We ran r2SCAN meta-GGA on InScAl3Sb5 [Imm2] (remark: without LO-TO splitting) and found that its top optical phonon is 326 cm⁻¹. When ordered AgIn0.5Al0.5TeSe [#1] is calculated with r2SCAN meta-GGA, the mean electron mass is 0.11 electron masses. We ran DFT (PBEsol) on ordered MgGe0.5Si0.5N2 [#82] (remark: doubtful) and found that its hole mass (harmonic mean over directions) is 1.378 m_e. When CdNSe2S [P-1] is calculated with r2SCAN+D3(BJ), the volume is 20.0 Å³ per atom. When PdGaAl [#216] is calculated with vdW-DF3-opt2 (remark: without LO-TO splitting), the top optical phonon is 245 cm⁻¹. When InGa5As3Sb3 [#156] is calculated with DFT (PBEsol), the bulk modulus is 57 GPa. We ran HSE06 hybrid DFT on MnCuAl2 [P4/mmm] and found that its energy of formation is -0.18 eV per atom. When BeZn3S4 [#121] is calculated with HSE06 hybrid DFT, the computed smallest direct gap is 3.920 eV. When Ca2La2Zn [#63] is calculated with r2SCAN meta-GGA, the energy of formation is -0.07 eV per atom. We ran DFT (PBEsol) on InCu2Sn4 [#166] ((11-20) plane strained biaxially by -2%) and found that its lowest optical phonon at the zone centre (negative if imaginary) is 54.34 cm⁻¹. When SnSi13 [R3m] is calculated with HSE06 hybrid DFT (remark: doubtful: it includes the strain energy of another functional's geometry), the energy of formation is 0.06 eV per atom. When Sb2BiPTe2Se4 [Cm] is calculated with r2SCAN+D3(BJ) (remark: doubtful), the hole mass (harmonic mean over directions) is 0.356 m_e. We ran DFT-LDA on niobium mononitride [#221] (lattice fixed to that of NbO) and found that its density of states within about 0.2 eV of the Fermi level is 0.778 states/eV per atom. We ran DFT (PBEsol) on Si7C [#121] and found that its shear modulus (Hill average) is 74.35 GPa, its Young's modulus (Hill average) is 183.2 GPa, its elastic constant C11 is 186.4 GPa, its elastic constant C12 is 77.16 GPa and its elastic constant C13 is 77.75 GPa. When Bi2Te3-type diindium tritelluride [#166] (ε_[11-20] = +4.5%, uniaxial) is calculated with rVV10, the density of states within about 0.2 eV of the Fermi level is 0.354 states/eV per atom, the energy relative to the unstrained cell is 8.290 meV/atom and the uniaxial stress, positive in tension is 1.767 GPa. We ran r2SCAN meta-GGA on ScIn2AuO6 [P-1] and found that its volume is 12.1 Å³ per atom. When YAu2 [#139] is calculated with DFT-LDA, the volume is 19.6 Å³ per atom. We ran HSE06 hybrid DFT on Cs2Sb2STe2Se [P1] and found that its density is 4.066 g/cm³, its mean distance to the nearest neighbour is 2.848 Å, its lattice constant a is 7.176 Å, its lattice constant b is 7.384 Å, its lattice constant c is 7.448 Å and its mean distance from Cs to its 5 nearest neighbours is 3.768 Å. When CdPbTe2 [#166] is calculated with DFT-LDA, the shear modulus (Hill average) is 21.68 GPa, the Young's modulus (Hill average) is 57.48 GPa, the elastic constant C11 is 82.30 GPa, the elastic constant C12 is 38.83 GPa, the elastic constant C13 is 44.46 GPa and the elastic constant C33 is 74.76 GPa. When ordered ZnSe0.2Te0.8 [#166] is calculated with optB86b-vdW (remark: doubtful), the density of states within about 0.2 eV of the Fermi level is 0.405 states/eV per atom. When Ti4Fe [I4/m] is calculated with AM05, the density of states within about 0.2 eV of the Fermi level is 1.353 states/eV per atom. When ZrTiPd [#129] ((001) plane strained biaxially by -1.6%) is calculated with EAM (force field) (remark: doubtful: it relaxed to a cell whose proportions differ from the given one's by over 8%), the volume is 19.0 Å³ per atom. When ScSb3Se4TeS [#6] is calculated with r2SCAN+D3(BJ), the hole mass (harmonic mean over directions) is 0.280 m_e, the highest zone-centre vibration of the computed cell is 248.8 cm⁻¹ and the energy of mixing from ScSb3Se4Te2 and ScSb3Se4S2 in the Pm structure is 23.24 meV/atom. We ran HSE06 hybrid DFT on PbGe7 [I-42m] (remark: doubtful: it includes the strain energy of another functional's geometry) and found that its energy of formation is 0.10 eV per atom.